Computed values

[SevenNet-0 (machine-learned potential)] tetragonal Al2CuNi (P4/mmm) (remark: doubtful: it relaxed to a cell whose proportions differ from the given one's by over 8%): bulk modulus K = 107 GPa
[r2SCAN+D3(BJ)] triclinic ordered Sn0.5Si0.5S0.25Se1.75 (P1): electron effective mass = 0.86 m_0
[AM05] FeB-type titanium monosilicide (Pnma): density of electronic states g(E) within roughly 0.2 eV on either side of the Fermi level = 0.312 states/eV per atom
[r2SCAN meta-GGA] rhombohedral ordered AlP0.5Sb0.5 (R3m), neutral antimony on the aluminum site (Sb_{Al}) (next to 3 P and 1 Sb), relative to the pure elements, supercell of 28 atoms (remark: doubtful: it includes the strain energy of another functional's geometry): energy of formation = 1.87 eV
[MACE-MPA-0+D3(BJ) (machine-learned potential)] HfGeSi4N8 (Pm) (remark: doubtful: the cell is unstable against strain in DFT): Hill shear modulus = 61.09 GPa, Young's modulus (Voigt–Reuss–Hill average) = 166.3 GPa
[PW91] C11b niobium disilicide (I4/mmm), (001) face, film 16.3 angstroms in thickness: work function Φ = 4.28 eV [measured: NbSi2 (P6222): work function = 4.18 eV (298 K)]
[r2SCAN+D3(BJ)] trigonal BeCl2 (beryllium chloride) (P-3m1), sheet, thickness of 3 layers: EA = 1.45 eV
[DFT (PBE)] orthorhombic PtSi2Ti (Pmc21), (010) face, film 9.4 angstroms in thickness: mean nearest-neighbour distance = 2.421 Å, slab thickness between the outermost nuclei = 8.823 Å, shortest interatomic distance = 2.358 Å